Simulation summary

With r²SCAN, we obtain for Ir3Rh2(110) (space group #139) (5.7 Å film) a work function of 5.22 eV.

With vdW-DF3-opt2, we obtain for Rh2ZnIn5(001) (space group #84) (7.1 Å film) a work function of 4.30 eV.

With HISS+SOC, we obtain for La2AlSi(010) (space group #38) (6.7 Å film) a work function of 3.23 eV.

With WC, we obtain for TaNiCu(11-20) (space group #187) (6.2 Å film) a work function of 4.66 eV.

Calculations on HgBi2(10-10) (space group #164) (3.9 Å film) with r²SCAN yield a work function of 4.29 eV.

With r²SCAN, we obtain for AgAl(100) (space group #12) (12.2 Å film) a work function of 4.40 eV.

With BEEF-vdW, we obtain for Cu5Al4(110) (space group #139) (22.2 Å film) a work function of 4.68 eV.

Calculations on La3AuGa2(110) (space group #123) (5.3 Å film) with WC yield a work function of 2.15 eV.

With v2-sregTM, we obtain for AuBi(110) (space group #225) (18.6 Å film) a work function of 4.47 eV.

With HSE, we obtain for Pd3AuZn4(110) (space group #123) (8.2 Å film) a work function of 4.53 eV.

Calculations on the (010) surface of Ru2Si (space group Pnma) (8.0 Å film) with r²SCAN+D3(BJ) yield a work function of 4.78 eV.

With MS-B86bl, we obtain for Y3PtZn2(10-10) (space group #164) (8.5 Å film) a work function of 3.29 eV.

With mBEEF, we obtain for Sc2HfNiCu2Al3(010) (space group #38) (6.0 Å film) a work function of 3.50 eV.

Calculations on Sc4RhCu2Ga(10-10) (space group #166) (5.3 Å film) with r²SCAN yield a work function of 3.40 eV.

With GGA-PBEsol, we obtain for a film, in (110) orientation, of Rb3Bi (about 10 Å thick, with Na for the outermost Rb) (remark: doubtful) a work function of 3.07 eV.

Calculations on Ca3Zn2Ge4(010) (space group #12) (4.2 Å film) with HISS yield a work function of 3.24 eV.